Computed values

reduced-density amorphous InGaZnO4 (ρ = 4.75 g cm⁻³), O atom (bonded to 1 Ga and 2 Zn; 2.74 Å from the defect) at interstitial H (charge -1; as H on metal; nearest metals Ga at 1.6 Å, Zn at 2.4 Å, Ga at 3.3 Å, Zn at 3.4 Å and Zn at 3.5 Å); r2SCAN meta-GGA (remark: not checked against measurements; a learned potential made the glass; usually not the lowest form at this charge; without the cell's charged background, about 0.2 eV higher per unit of positive charge; with the core hole its sign may differ); initial-state O 1s binding-energy shift (relative to its element's mean in the defect-free film): -0.12 eV; initial-state O 1s binding-energy shift (relative to the same atom without the defect): -0.25 eV
amorphous GaZnO_x (Ga/Zn = 1/2), O atom (bonded to 1 Ga and 2 Zn; 2.99 Å from the defect) at an O vacancy holding one H (charge -1; as H on metal; the missing O was bonded to 1 Ga and 3 Zn; nearest metals Zn at 1.5 Å, Zn at 1.6 Å, Zn at 1.8 Å, Zn at 2.0 Å and Zn at 3.3 Å); r2SCAN meta-GGA (remark: not checked against measurements; a learned potential made the glass; metals trap two of the electrons, and in HSE06 such forms are almost never as stable as charge +1; without the cell's charged background, about 0.2 eV higher per unit of positive charge; with the core hole its sign may differ); initial-state O 1s binding-energy shift (relative to its element's mean in the defect-free film): -0.37 eV; initial-state O 1s binding-energy shift (relative to the same atom without the defect): 0.14 eV
non-crystalline In–Ga–Zn oxide with [In]:[Ga]:[Zn] = 10:1:1, O atom (bonded to 3 In; 3.57 Å from the defect) at an O vacancy (charge 0; the missing O was bonded to 2 In and 1 Ga; nearest metals Ga at 1.8 Å, In at 2.1 Å, In at 2.6 Å, In at 3.1 Å and In at 3.2 Å); r2SCAN meta-GGA (remark: not checked against measurements; a learned potential made the glass; it may ionize in a larger cell; with the core hole its sign may differ); initial-state O 1s binding-energy shift (relative to its element's mean in the defect-free film): 0.11 eV; initial-state O 1s binding-energy shift (relative to the same atom without the defect): 0.03 eV
amorphous In-Ga-Zn oxide (In:Ga:Zn = 2:1:1), O atom (bonded to 3 In; 3.27 Å from the defect) at interstitial H (charge -1; as H on metal; nearest metals In at 1.8 Å, Ga at 2.4 Å, In at 2.6 Å, In at 3.2 Å and Zn at 3.4 Å); r2SCAN meta-GGA (remark: not checked against measurements; a learned potential made the glass; usually not the lowest form at this charge; includes a lasting rearrangement of the glass; without the cell's charged background, about 0.2 eV higher per unit of positive charge; with the core hole its sign may differ); initial-state O 1s binding-energy shift (relative to its element's mean in the defect-free film): -0.15 eV; initial-state O 1s binding-energy shift (relative to the same atom without the defect): -0.21 eV
amorphous In-Ga-Zn oxide (In:Ga:Zn = 1:4:1), O atom (bonded to 1 In and 2 Ga; 3.23 Å from the defect) at an O vacancy (charge +2; the missing O was bonded to 1 In and 2 Ga; nearest metals Ga at 2.1 Å, Ga at 2.3 Å, Ga at 2.5 Å, In at 2.9 Å and Ga at 2.9 Å); r2SCAN meta-GGA (remark: not checked against measurements; a learned potential made the glass; without the cell's charged background, about 0.2 eV higher per unit of positive charge; with the core hole its sign may differ); initial-state O 1s binding-energy shift (relative to its element's mean in the defect-free film): 0.30 eV; initial-state O 1s binding-energy shift (relative to the same atom without the defect): -0.16 eV
amorphous In-Ga oxide (In:Ga = 1:5), O atom (bonded to 2 In and 1 Ga; 3.09 Å from the defect) at interstitial H (charge -1; as H on metal; nearest metals Ga at 1.7 Å, In at 2.0 Å, Ga at 3.1 Å, Ga at 3.2 Å and Ga at 3.2 Å); r2SCAN meta-GGA (remark: not checked against measurements; a learned potential made the glass; usually not the lowest form at this charge; includes a lasting rearrangement of the glass; without the cell's charged background, about 0.2 eV higher per unit of positive charge; with the core hole its sign may differ); initial-state O 1s binding-energy shift (relative to its element's mean in the defect-free film): -0.26 eV; initial-state O 1s binding-energy shift (relative to the same atom without the defect): 0.03 eV
non-crystalline In–Ga–Zn oxide with [In]:[Ga]:[Zn] = 1:1:4, O atom (bonded to 1 Ga and 3 Zn; 3.27 Å from the defect) at an O vacancy (charge 0; the missing O was bonded to 4 Zn; nearest metals Zn at 1.7 Å, Zn at 1.8 Å, Zn at 2.0 Å, Zn at 2.1 Å and Zn at 2.8 Å); r2SCAN meta-GGA (remark: not checked against measurements; a learned potential made the glass; with the core hole its sign may differ); initial-state O 1s binding-energy shift (relative to its element's mean in the defect-free film): 0.00 eV; initial-state O 1s binding-energy shift (relative to the same atom without the defect): 0.12 eV
non-crystalline In–Ga–Zn oxide with [In]:[Ga]:[Zn] = 2:2:1, O atom (bonded to 2 In and 1 Ga; 3.99 Å from the defect) at interstitial H (charge +1; as a hydroxyl; nearest metals Zn at 2.3 Å, In at 2.5 Å, Zn at 2.6 Å, In at 2.6 Å and In at 2.8 Å); r2SCAN meta-GGA (remark: not checked against measurements; a learned potential made the glass; without the cell's charged background, about 0.2 eV higher per unit of positive charge; with the core hole its sign may differ); initial-state O 1s binding-energy shift (relative to its element's mean in the defect-free film): 0.27 eV; initial-state O 1s binding-energy shift (relative to the same atom without the defect): 0.04 eV
amorphous In2O3, O atom (bonded to 4 In; 2.63 Å from the defect) at an O vacancy holding two H (charge +2; as one H on metal and a hydroxyl; the missing O was bonded to 4 In; nearest metals In at 2.0 Å, In at 2.3 Å, In at 2.4 Å, In at 3.0 Å and In at 3.7 Å); r2SCAN meta-GGA (remark: not checked against measurements; a learned potential made the glass; without the cell's charged background, about 0.2 eV higher per unit of positive charge; with the core hole its sign may differ); initial-state O 1s binding-energy shift (relative to its element's mean in the defect-free film): 0.48 eV; initial-state O 1s binding-energy shift (relative to the same atom without the defect): -0.04 eV